Simulation summary

According to linear response in PBEsol, Ti2MoIr [Fm-3m] has an EPC constant λ of 0.50.

At the linear response in PBEsol level, orthorhombic Zr$_3$CdAl [#65] shows an EPC constant λ of 0.55.

According to linear response in r2SCAN, hexagonal Hf$_6$RuSb$_2$ [#189] has an EPC constant λ of 0.73.

According to linear response in r2SCAN, monoclinic ErNb$_4$C$_5$ [#12] has an EPC constant λ of 0.98.

At the linear response in PBEsol level, hexagonal ScBe$_5$ [#191] shows an EPC constant λ of 0.32.

At the linear response in PBEsol level, orthorhombic RaAgAu [#47] shows an EPC constant λ of 0.23.

At the linear response in r2SCAN level, cubic Li$_2$AgIn [#216] shows an EPC constant λ of 0.41.

According to linear response in PBEsol, tetragonal Zr$_2$RhH$_2$ [#139] has an EPC constant λ of 0.68.

At the linear response in PBEsol level, rhombohedral Na$_2$PdAg$_3$ [#166] shows an EPC constant λ of 0.14.

At the linear response in PBEsol level, tetragonal YPd$_2$B$_2$C (yttrium palladium borocarbide) [#139] shows an EPC constant λ of 1.34.

According to linear response in PBEsol, B2 LuAu has an EPC constant λ of 0.45.

At the linear response in PBEsol level, tetragonal Ni$_4$PdGaAs [#123] shows an EPC constant λ of 0.09.